Computed values

barium metatitanate (P4mm), tetragonal perovskite structure
functional: r2SCAN meta-GGA
remark: in r2SCAN the structure is unstable, or nearly so, even before it's strained
lattice parameter along the a axis: 3.971 Å
cell length c: 4.118 Å

Zn-Mo co-doped h-BN-like GaN (6.25% Zn, 2.08% Mo of cation sites), constrained to be planar, fully relaxed, single Ga44Zn3MoN48 SQS
functional: DFT-LDA
remark: not checked against measurements
unit-cell edge length a: 3.283 Å
cell length c: 4.689 Å